formula, space group, case, method, remark, result
SnZnSe₂, -, "2D form, bilayer, 0° twist, Se at the hollow site", PBE+D3, doubtful, ionization potential 6.18 eV
MgCl2, -, sheet, PBE+D3(BJ), -, ionization potential 8.24 eV
Al2Ga2P2AsSb, P-4, 2 + 2 superlattice, GFN1-xTB (tight binding), -, Hill shear modulus 30.92 GPa; Young's modulus (Voigt–Reuss–Hill average) 79.93 GPa; Poisson's ratio ν_H in the Hill approximation 0.293; empirically predicted hardness H_V 4.668 GPa; polycrystalline P-wave velocity 5.090 km/s; v_t (polycrystal) 2.756 km/s
Al₂GeI₂, -, 2D form, PBE+D3(BJ), -, electron work function 4.49 eV